DFT results

With DFT (PBE), we obtain for Fe2Pd3Pt3 (space group Fmm2) a magnetic moment of 1.0 μB/atom. Calculations on the (110) face of CoNi (space group P4/mmm) (6.9 Å slab) with DFT (LDA) yield a magnetic moment of 1.1 μB/atom. Calculations on Gd$_{2}$ThFe$_{9}$ (space group R3m) with DFT (PBEsol) yield a magnetic moment of 2.5 μB/atom. With DFT (PBE), we obtain for a (111) film of Co (about 8 Å thick, with Ru for the outermost Co) a magnetic moment of 0.6 μB/atom.